Relaxed structures from a DFT study of the reaction NH3* → NH2* + H* on Rh(211) precovered with 5.6 Cl per nm²

They can include metastable forms and reference structures, such as a clean host or a free molecule. Learned potentials proposed many of the starting structures, and made any amorphous part.

A slab (Cl6Rh72), relaxed in rev-vdW-DF2 with the first 36 atoms held:
78
Lattice="10.4379 0 0 -2.0876 10.227 0 0 0 25" pbc="T T F"
Rh 9.394 0.852 6
Rh 7.307 2.557 6
Rh 5.219 4.261 6
Rh 3.131 5.966 6
Rh 1.044 7.67 6
Rh -1.044 9.375 6
Rh 3.479 0 6.778
Rh 1.392 1.704 6.778
Rh -0.696 3.409 6.778
Rh 7.654 5.114 6.778
Rh 5.567 6.818 6.778
Rh 3.479 8.523 6.778
Rh 5.915 0.852 7.556
Rh 3.827 2.557 7.556
Rh 1.74 4.261 7.556
Rh -0.348 5.966 7.556
Rh 8.002 7.67 7.556
Rh 5.915 9.375 7.556
Rh 0 0 8.334
Rh 8.35 1.704 8.334
Rh 6.263 3.409 8.334
Rh 4.175 5.114 8.334
Rh 2.088 6.818 8.334
Rh 0 8.523 8.334
Rh 2.436 0.852 9.112
Rh 0.348 2.557 9.112
Rh 8.698 4.261 9.112
Rh 6.611 5.966 9.112
Rh 4.523 7.67 9.112
Rh 2.436 9.375 9.112
Rh 6.959 0 9.89
Rh 4.871 1.704 9.89
Rh 2.783 3.409 9.89
Rh 0.696 5.114 9.89
Rh -1.392 6.818 9.89
Rh 6.959 8.523 9.89
Rh 9.393 0.837 10.643
Rh 7.297 2.55 10.643
Rh 5.215 4.25 10.642
Rh 3.119 5.959 10.644
Rh 1.04 7.659 10.642
Rh -1.058 9.37 10.645
Rh 9.729 3.385 11.402
Rh 5.55 6.797 11.404
Rh 1.373 10.207 11.407
Rh 1.39 1.698 11.45
Rh 7.641 5.096 11.46
Rh 3.466 8.511 11.458
Rh 5.894 0.865 12.215
Rh 3.844 2.545 12.213
Rh 1.735 4.267 12.206
Rh -0.345 5.962 12.19
Rh 8.009 7.666 12.193
Rh 5.909 9.383 12.186
Rh 8.346 1.69 12.974
Rh 6.259 3.41 13.012
Rh 4.167 5.107 12.979
Rh 2.086 6.805 13.021
Rh -0.014 8.517 12.976
Rh 8.343 10.22 13.036
Rh 2.399 0.825 13.728
Rh 0.35 2.52 13.709
Rh 8.658 4.235 13.729
Rh 6.627 5.935 13.723
Rh 4.484 7.667 13.716
Rh 2.415 9.336 13.731
Rh 2.759 3.457 14.441
Rh 6.978 8.558 14.423
Rh 4.926 10.208 14.436
Rh 0.78 5.153 14.491
Rh -1.396 6.861 14.459
Rh 4.981 1.849 14.594
Cl 9.716 3.289 15.7
Cl 5.665 6.932 15.745
Cl 1.239 10.059 15.694
Cl 0.111 6.652 16.215
Cl 6.646 1.232 16.303
Cl 4.088 3.404 16.29
